Calculations on Zr(NMe2)4 adsorbed on hydroxylated bixbyite In2O3(111), with 3.4 bridging OH per nm² (coverage 0.56 per nm², intact) with r2SCAN+rVV10 (remark: at best metastable, as a reacted form is lower in r2SCAN+rVV10; a bond of the surface opens) yield a shortest Zr_ads–O_surf bond distance of 2.27 angstrom, a shortest N_ads–In_surf bond distance of 2.31 angstrom, a largest change in Zr-N bond length on adsorption of 0.214 angstrom, a largest change in C-N bond length on adsorption of 0.022 angstrom and a largest change in C-H bond length on adsorption of -0.011 angstrom.